amorphous WO3 with 4.1 OH/nm² (model of the native oxide on W), reaction O-H* + Hf(MeCp)2Me2 → O-Hf(MeCp)2Me* + CH4 (Hf(MeCp)2Me2 = dimethylbis(methylcyclopentadienyl)hafnium), A = 1.46 nm² per cell by HSE06-D3(BJ)//r2SCAN+rVV10 (remark: not checked against measurements; one patch of a glass that a learned potential made) -> reaction energy before product desorption, relative to the separated reactants -3.13 eV, overall reaction energy, separated reactants to separated products -2.93 eV, E_des of the gaseous product 0.20 eV
O3 adsorbate on the (101) surface of α-cristobalite SiO2 bearing 2.4 Me3SiO– and 2.4 OH groups per nm², coverage 0.61 × 10¹⁴ cm⁻², molecular state by HSE06-D3//r2SCAN+rVV10 (remark: not checked against measurements; one of several forms of this termination; at best metastable, as a reacted form is lower in r2SCAN+rVV10) -> adsorption energy (negative if bound) -0.27 eV
Σ51 (117)[1-10] symmetric tilt grain boundary in rock-salt TiN by r2SCAN + Landauer transport (remark: this method missed its lab check on pure metals' clean boundaries; may not be converged) -> specific resistance (resistance × area) 1.82 fΩ m², electron reflection coefficient R (mean) 67.9 %, ballistic Landauer conductance per unit area 0.3724 ×10¹⁵ S/m²
indium gallium zinc oxide [P2/m], Se_O, Ga and Zn ordered in rows, charge +1, spin 1/2, on the O site with 2 Ga and 2 Zn at a mean 2.03 Å, about Cs symmetry, nucleus: In with 6 O at 2.12 to 2.27 Å, 3.44 Å from the atom with the most spin by PBEsol on HSE06 geometries (remark: this charge is never the stable one) -> ¹¹⁵In nuclear quadrupole coupling constant 169 MHz, spin density integrated over the atom's Voronoi cell 0.000 electrons
the gas-phase dissociative electron attachment e⁻ + B(CF3)Cl2 → B(CF3)Cl + Cl⁻ by PBE0-D3(BJ)//ωB97X-D3(BJ) (remark: not checked against measurements) -> thermochemical threshold E_th(0 K) 1.65 eV
reaction NbF⁺(g) → Nb⁺(g) + F(g) by ωB97M-V//ωB97X-D3(BJ) (remark: not checked against measurements; an atom's spin-orbit lowering may be too small) -> ΔE of dissociation at 0 K 5.26 eV
3C-SiC (F-43m) at a substitutional B doping level of 4.5×10²⁰/cm³ (0.926% of Si sites), neutral dopants in a periodic supercell, lattice constants fixed at the undoped r2SCAN values, -43m site symmetry by r2SCAN (remark: not checked against measurements) -> mean radius R_1 of the first coordination shell of B 1.767 Å, displacement of the B atom from its ideal lattice site 0.00 Å, mean nearest-neighbour distance at the substitution site in the pristine host 1.887 Å
F-substituted rutile TiO2(110) (initially bare, 2.6 O/nm² replaced, 2 F per O), reaction O(surface) + 2 HF(g) → 2 F(surface) + H2O(g), surface area of 1.15 nm² per cell by HSE06//r2SCAN+rVV10 (remark: not checked against measurements; sensitive to the slab's thickness) -> average reaction energy from zero to this coverage -1.59 eV, mean ΔE_rxn from 1.7 nm⁻² up to this coverage -1.28 eV
CoSi2 [Fm-3m], dissolved Na, rich limits set by the pure elements or spontaneous vacancies, ignoring other compounds by RPBE on r2SCAN geometries (remark: the same calculation in r2SCAN missed its lab check; this route is in doubt) -> equilibrium activation energy Q for diffusion via Si vacancies in the Co-rich limit, measured from its lowest-energy site 1.98 eV, activation energy for Si-vacancy-mediated diffusion at equilibrium under Si-rich conditions, referenced to the most stable site 2.82 eV
pristine Mo(110), surface Mo atom (bonded to 10 Mo, and to C of the adsorbate; level with the adsorbate-free surface's top heavy atom; one of 2 alike) beside intact adsorbed thiophene, θ = 0.89 nm⁻² by r2SCAN+rVV10 (remark: at best metastable, as a reacted form is lower) -> shortest Mo–Mo bond length 2.66 Å, longest Mo–Mo bond length 3.16 Å, d(Mo–C_ads) 2.41 Å
β-gallium sesquioxide [C2/m], Fe_Ga, charge +1, spin 2, on the Ga site with 6 O at a mean 2.00 Å, about C1 symmetry, nucleus: O with 3 Ga at 1.90 to 2.18 Å and 1 Fe at 1.91 Å, 1.91 Å from the atom with the most spin by DD-PBE0 on HSE06 geometries (remark: the ground state is unsure) -> isotropic hyperfine interaction with the oxygen-17 nucleus -4.72 MHz, axial component of the ¹⁷O hyperfine tensor, (A∥ − A_iso)/2 2.82 MHz, e²qQ/h for ¹⁷O -3.99 MHz, spin density integrated over the atom's Voronoi cell -0.038 electrons
gas-phase reaction SiMe3(NHSiMe3) → SiMe2(NHSiMe3) + Me by PBE0-D3(BJ) -> Si-C bond length to the leaving ligand in the reactant 1.874 Å, total Mayer-Wiberg bond order to the leaving ligand 0.85, relaxed force constant of the dissociating bond 280 N/m, Bader fragment charge of the leaving ligand before dissociation -0.72 e, vertical electronic dissociation energy (unrelaxed fragments) 423 kJ mol⁻¹
monoclinic diarsenic triselenide [P21/c], P_i, atoms exchanged with reservoirs of the pure elements by HSE06 (remark: a lower state may be missing; not checked against measurements) -> formation energy with the Fermi level at midgap 1.57 eV, defect charge state q (E_F at midgap) -1 e, ΔE_f(q = +3) with the Fermi energy at the VBM -0.13 eV, ΔE_f(q = +1) with the Fermi energy at the VBM 0.91 eV, ΔE_f(q = -1) with the Fermi energy at the VBM 2.60 eV, ΔE_f(q = -3) with the Fermi energy at the VBM 6.18 eV
iridium [Fm-3m], migration of the iridium vacancy, diffusion of a constituent element by PBEsol on r2SCAN geometries -> activation energy of diffusion with equilibrium vacancies 4.61 eV
amorphous In-Ga-Zn-O (In:Ga:Zn = 1:1:2), Zn atom (bonded to 4 O; 3.40 Å from the defect) at an O vacancy (charge +2; the missing O was bonded to 2 In and 1 Ga; nearest metals In at 2.2 Å, Ga at 2.5 Å, In at 2.5 Å, Zn at 3.4 Å and In at 3.9 Å) by LAK on r2SCAN geometries (remark: such values missed their lab check; a learned potential made the glass; includes a lasting rearrangement of the glass) -> ⁶⁷Zn quadrupolar coupling constant C_Q 19.9 MHz
the fcc Cu(111) / fluorite AuAl2(110) junction, listed from the bottom up, matched at 14:3 surface cells, strained by up to 1.5%, each crystal's close-packed rows turned from the last one's by 4° by PBEsol + spin-orbit coupling + Landauer transport (remark: the same calculation in r2SCAN missed its lab check on sharp joins of pure metals; an idealized interface) -> specific resistance (resistance × area) 0.725 fΩ m², average reflection probability R for electrons incident from the lower Cu side 53.7 %, average electron reflection probability on incidence from the upper AuAl2 21.3 %, ballistic Landauer conductance per unit area 0.5169 ×10¹⁵ S/m²
tBuOH adsorbed on Ru(0001), with a full layer of H in fcc hollows, coverage 0.99 × 10¹⁴ cm⁻², molecular state by r2SCAN+rVV10 -> slab deformation energy 0.01 eV, adsorbate deformation energy 0.00 eV, E_int between the deformed adsorbate and surface -0.45 eV, nonlocal dispersion contribution to the adsorption energy -0.33 eV
gas-phase dissociative ionization e⁻ + RhCp(chd) → RhCp⁺ + chd + 2 e⁻, chd: 1,3-cyclohexadiene by ωB97M-V//ωB97X-D3(BJ) (remark: not checked against measurements) -> thermochemical threshold E_th(0 K) 9.68 eV
perovskite phase of KNbO3, (001)-oriented film under -1% biaxial strain, monoclinic Cm phase, pseudocubic axes with a ≤ b by PBEsol (remark: the same calculation in PBEsol on the r2SCAN+rVV10 structure missed its lab check; functionals give different space groups) -> ε_∞ along a 5.88, high-frequency relative permittivity ε_∞ in the b direction 5.88, c-axis electronic dielectric constant 5.07
aqueous ligand exchange [CoCl(H2O)5]²⁺ + Cl⁻ → [CoCl2(H2O)4]⁺ + H2O by PBE0-D3(BJ)/SMD//B3LYP-D4 with 12 explicit outer waters (remark: the same calculation in ωB97M-V/SMD missed its lab check; the method's mean absolute error on like measurements is 2.2 log units) -> lg K for complex formation at 25 °C -0.4
aqueous cleavage of the Si-N bond of Si(OH)2-NH in the ring Si(OH)2NH(SiH2NH) (a cluster model of silicon nitride) by water, associative pathway in pure water, 3 extra explicit H2O by ωB97M-V/SMD//B3LYP-D4 (remark: this method missed its lab check; the change with temperature is unreliable; ωB97M-V's Si-N barriers are far below those from measured etch rates) -> Gibbs energy of activation at 80 °C taken as the largest increase from the reactants or any preceding minimum 52.7 kJ mol⁻¹, log10 of the Eyring rate constant per bond (s⁻¹) in pure water at 80 °C 5.1, Gibbs energy of activation at 160 °C taken as the largest increase from the reactants or any preceding minimum 67.2 kJ mol⁻¹, log10 of the Eyring rate constant per bond (s⁻¹) in pure water at 160 °C 4.8
amorphous Ga-Zn oxide (Ga:Zn = 1:1), H atom (neighbours Zn at 1.68 Å (which has 5 O); nearest O at 2.38 and 2.49 Å) with the most spin in its sphere at interstitial H (charge 0; as H on metal; nearest metals Zn at 1.7 Å, Zn at 2.4 Å, Ga at 2.6 Å, Zn at 2.9 Å and Ga at 3.0 Å) by HSE06 on r2SCAN geometries (remark: a learned potential made the glass; this form is never the stable one in HSE06) -> isotropic part of the ¹H hyperfine tensor 1001 MHz, smallest-magnitude principal value of the ¹H hyperfine tensor 999 MHz, intermediate-magnitude principal value of the ¹H hyperfine tensor 1001 MHz, largest-magnitude eigenvalue of the ¹H hyperfine matrix 1003 MHz
cathodic reaction of [SnCl(OH)4(H2O)]⁻ with 2 H⁺ and 2 e⁻ to give [SnCl(OH)2]⁻ and 3 H2O in aqueous media by ωB97M-V/C-PCM//B3LYP-D4 with no outer waters (remark: the same calculation in ωB97M-V/SMD missed its lab check) -> E° vs SHE 0.33 V
interstitial O at the coincidence interface of Al-terminated θ-CuAl2(001) with TiN(001), optimal segregation site, A = 0.72 nm² per solute, coincidence lattice of 1:4 surface meshes, azimuthal rotation 0°, TiN strained by 0.3% and 0.3% by r2SCAN (remark: an idealized interface, with no sites tried inside the TiN) -> solute-to-nearest-Al distance for the O solute 1.89 Å, solute-to-nearest-Ti distance for the O solute 2.02 Å, Bader charge of the oxygen solute -1.75 e, Voronoi volume of the O solute 10.4 Å^3